| formula | space group | system | functional | remark | result |
|---|---|---|---|---|---|
| Pd6Cu3AgSb2 | #8 | - | r2SCAN | - | calculated bandgap energy 0.0 eV |
| GaAlSe3 | #161 | (11-20) surface plane, d_slab = 12.9 Å | PBEsol | - | ⟨dNN⟩ 2.439 Å; slab thickness between the outermost nuclei 12.54 Å; minimum atomic pair distance r_min 2.344 Å |
| RhPdCuIn | #216 | Ag_Rh center, 1 in every 8 substituted | PET-OMAD-S (machine-learned potential) | - | substitution energy E_sub 0.5 eV |
| Ag6Cu | #166 | - | r2SCAN | - | lattice parameter along the a axis 2.878 Å; lattice parameter c 48.36 Å |
| CsLiPbSe2 | - | (001)-oriented film, ca. 10 Å thick, in the ordered crystal's own setting, outermost Cs sites occupied by K | PBEsol | - | calculated bandgap energy 1.4 eV |
| Sc3Zr2Co2 | - | (001)-oriented film, ca. 15 Å thick, in the ordered crystal's own setting, outermost Sc sites occupied by Lu | r2SCAN | - | density of electronic states g(E) within roughly 0.2 eV on either side of the Fermi level 1.200 states/eV per atom |
| rock-salt ScAs | Fm-3m | (001) surface, 13.5 Å film | SOGGA | - | surface energy γ 0.8 J/m² |
| MgTl2Cl4 | #12 | - | WC | doubtful: it includes the strain energy of another functional's geometry | formation energy from the elements -1.4 eV/atom |
| Sn2Si3 | #8 | Sb_Sn center (site 1 of 4), 1 in every 12 substituted | r2SCAN | - | lattice parameter along the a axis 13.83 Å; lattice parameter b 4.177 Å; lattice parameter c 10.21 Å; mean distance between the dopant and its 4 nearest neighbours 2.637 Å; per-atom volume change ΔV/V0 -0.114 % |
| Ba2GaSi3 | #69 | neutral Vac_Ga center, cell size N_atoms = 24 | r2SCAN | - | density of electronic states g(E) within roughly 0.4 eV on either side of the Fermi level 0.413 states/eV per atom |
| copper(II) metasilicate | #51 | Cl_O center (2-fold site), 1 in every 18 substituted | HSE06+D3(BJ) | not the ground state; doubtful: it includes the strain energy of another functional's geometry | substitution energy E_sub 4.9 eV |
| zirconium(IV) molybdate | #15 | substitutional vanadium impurity at the Mo site, 1 in every 8 substituted | r2SCAN | - | total magnetic moment per cell 1 μB; highest spin magnetic moment among all atomic sites 0.715 μB |
| Sc3RhAl3Si2 | #189 | (10-10) surface plane, d_slab = 17.1 Å | PBEsol | - | density of electronic states g(E) within roughly 0.2 eV on either side of the Fermi level 0.391 states/eV per atom |
| Ir2Pt | #139 | - | PBEsol | - | calculated bandgap energy 0.0 eV |
| Hf4TaNb3N4 | #107 | - | r2SCAN | - | volume per atom 14 Å^3/atom |
| Y3CuO | #63 | neutral Vac_Cu center, 30 atoms per supercell, pure elements as reference | r2SCAN+rVV10 | - | energy of formation 1.3 eV |
| MgMnAu2 | P4/mmm | (110) surface, 6.8 Å film | mBEEF | doubtful: it includes the strain energy of another functional's geometry | surface energy γ 1.0 J/m² |
| Ga7P3As2Sb2 | #8 | - | PET-MAD-S 1.6 (machine-learned potential) | - | bulk modulus B 64 GPa |
| Cr2WMoN4 | #187 | - | r2SCAN | - | elastic modulus C33 779.0 GPa; elastic modulus C44 235.6 GPa; ν (Hill average) 0.236; longitudinal sound velocity vl (polycrystalline) 8.224 km s⁻¹; transverse acoustic velocity vT in polycrystalline form 4.833 km s⁻¹; Debye temperature from elastic constants 762.3 K |
| Ru3PtCu2Al2 | Fmmm | - | r2SCAN | - | density of electronic states g(E) within roughly 0.4 eV on either side of the Fermi level 0.800 states/eV per atom |
| Fe3GaAl | #166 | Cd_Al center, 25% Cd substitution | WC | - | density of electronic states g(E) within roughly 0.4 eV on either side of the Fermi level 0.757 states/eV per atom; DOS spin polarization near EF -37.32 %; total magnetic moment per cell 22.94 μB; highest spin magnetic moment among all atomic sites 2.057 μB |
| Ta4Pt4Si3Ge | Cm | - | r2SCAN | - | density of electronic states g(E) within roughly 0.4 eV on either side of the Fermi level 0.309 states/eV per atom; Hill-averaged shear modulus GH 85.91 GPa; VRH-averaged elastic modulus E 226.2 GPa; energy relative to the composition-weighted average of TaPtGe and TaPtSi in their P21/m forms 5.499 meV/atom; ν (Hill average) 0.316; longitudinal sound velocity vl (polycrystalline) 4.660 km s⁻¹ |
| WMoSTe3 | #156 | Sb_S center (next to 3 Mo), 1 in every 6 substituted | vdW-DF3-opt2 | - | substitution energy E_sub 1.8 eV |
| CrB-type yttrium monosilicide | - | Hf_Y center, 1 in every 16 substituted | v2-sregTM | - | density of electronic states g(E) within roughly 0.4 eV on either side of the Fermi level 0.514 states/eV per atom |
| Ge4SSe3 | #4 | P_S center, 1 in every 4 substituted | rVV10 | - | substitution energy E_sub 1.7 eV |
| scheelite-type dysprosium orthovanadate | - | (001) surface plane, d_slab = 5.6 Å | HSE06 | - | electron affinity χ 3.7 eV |
| Mg4ZnNi3O8 | P-6m2 | - | PBEsol | doubtful: the cell and its end members may not have kept one structure | energy relative to the composition-weighted average of MgZnO2 and MgNiO2 in their P3m1 forms 23.77 meV/atom |
| CaMnF6 | #148 | neutral Mn_i center, 32 atoms per supercell, pure elements as reference | PBEsol | - | energy of formation -0.6 eV |
| Bi2SSe2 | - | neutral Vac_Se center (6-fold site) in a sheet, 35 atoms per supercell, pure elements as reference | PBEsol | - | energy of formation 1.9 eV |
| TiV3C2P2 | #156 | neutral Va_V center (site 2 of 3), cell size N_atoms = 32 | r2SCAN | - | average outward movement of the atoms coordinating the defect site 0.011 Å; largest displacement of a host atom 0.070 Å |
| Pd4GeSe8 | #119 | neutral Ge_Se center (3-fold site), cell size N_atoms = 26 | r2SCAN | - | density of electronic states g(E) within roughly 0.4 eV on either side of the Fermi level 0.458 states/eV per atom |
| TaWSe3Te | #44 | neutral Vac_W center, 24 atoms per supercell, pure elements as reference | HSE06 | doubtful: it includes the strain energy of another functional's geometry | energy of formation 3.5 eV |